Q: What does GAM give for the (11-20) surface of Li2TiN2 (P-3m1) (9.1 Å film)?
A: The ionization energy is 3.7 eV.

Task: estimate the vdW-DF-cx result for the (1 0 0) Al<sub>5</sub>P<sub>2</sub>As<sub>3</sub> surface (C2, monoclinic) (13.3 Å thin film).
Answer: ionization energy 5.1 eV

Task: estimate the optB88-vdW result for the (1 1 0) RbCuC<sub>2</sub> surface (P4/mmm, tetragonal) (12.6 Å thin film).
Answer: ionization energy 4.5 eV

Q: What does rVV10 give for a sheet of VTeSe4 (P-1) (1 layer)?
A: The ionization energy is 5.2 eV.

Task: estimate the HSE result for the (11-20) BaAuZnIn surface (R3m, rhombohedral) (4.5 Å thin film) (remark: doubtful: this k-mesh is coarse for a metal).
Answer: ionization energy 3.4 eV

Task: estimate the LDA result for a sheet of Mo2Te3Se (remark: doubtful).
Answer: ionization energy 5.1 eV

Task: estimate the r²SCAN result for the (100) surface of beta-RbCrCl3 (C2/m) (12.0 Å film) (remark: not the ground state).
Answer: ionization energy 3.8 eV

Task: estimate the OFR2 result for a 2D sheet of Y<sub>2</sub>OBr<sub>2</sub> (C2/m, monoclinic) (thickness of 2 layers).
Answer: ionization energy 4.2 eV

Task: estimate the HISS result for a sheet of MoTlOI4 (C2) (2 layers) (remark: not the ground state).
Answer: ionization energy 6.5 eV

Task: estimate the HSE result for the (1 1 0) LaNiBi surface (F-43m, cubic) (11.7 Å thin film).
Answer: ionization energy 3.5 eV

Q: What does HSE give for the (1 0 0) InAl<sub>4</sub>N<sub>5</sub> surface (I-4, tetragonal) (10.6 Å thin film)?
A: The ionization energy is 6.6 eV.

Q: What does LDA give for the (0 1 0) NaSO<sub>2</sub>Br surface (P2<sub>1</sub>/m, monoclinic) (11.0 Å thin film)?
A: The ionization energy is 6.5 eV.